Computed values

According to r2SCAN, a free-standing 2D crystal of phosphorus (P) has an ionization energy of 5.21 eV.
At the PBEsol level, a sheet of MoS2 (+1.2% biaxial strain in its plane) shows an ionization energy of 5.92 eV.
At the rVV10 level, a free-standing 2D crystal of MoSeTe shows an ionization energy of 5.14 eV.
At the r2SCAN level, a free-standing 2D crystal of SnSSe (remark: doubtful) shows an ionization energy of 6.71 eV.
At the PBE+D3(BJ) level, a free-standing 2D crystal of Ge2CO2 shows an ionization energy of 7.54 eV.
According to HSE06@PBE, a free-standing 2D crystal of Si2AsP (in-plane strain: +1%, biaxial) (remark: doubtful) has an ionization energy of 6.03 eV.
According to r2SCAN, a sheet of Ge2SSe (remark: doubtful: it relaxed to a cell whose proportions differ from the given one's by over 8%) has an ionization energy of 5.29 eV.
At the PBE level, a sheet of Sb2SSeTe (+1.5% biaxial strain in its plane) (remark: doubtful) shows an ionization energy of 5.12 eV.
According to r2SCAN, a free-standing 2D crystal of Hg3Pb2SiCl18 has an ionization energy of 7.85 eV.
According to PBE, a free-standing 2D crystal of InGaS3 (remark: doubtful) has an ionization energy of 6.91 eV.
According to r2SCAN, a sheet of ScInNb2S4Se4 (+4% biaxial strain in its plane) (remark: doubtful) has an ionization energy of 5.96 eV.
At the HSE06 level, a sheet of HgNiCl4 shows an ionization energy of 8.18 eV.